DFT results

formula  space group  system  functional  result
SrV2O6  #12  -  DD-r2SCANH+SOC  calculated Eg (direct) 5.980 eV
HfZrNiS4  #8  +2% biaxial strain in the (001) plane  HSE06  calculated Eg (direct) 0.978 eV; energy difference ΔE with respect to the unstrained lattice 7.147 meV/atom; average of the two in-plane principal stresses (tension taken as positive) 2.885 GPa
ZrSnO4  #119  -  PBEsol  calculated Eg (direct) 3.475 eV
CaY2SnO6  #146  +4.5% biaxial strain in the (10-10) plane  GW (G0W0 from PBE)  calculated Eg (direct) 4.885 eV
BaSe2  I4/mmm  -  HSE06@PBE  calculated Eg (direct) 1.963 eV
CsTl2I3  #164  -  rSCAN  calculated Eg (direct) 3.000 eV
PCl2Br  #1  -  GW (G0W0 from r2SCAN)  calculated Eg (direct) 4.440 eV
LiBaIrH6  #216  -  revTPSS  calculated Eg (direct) 3.384 eV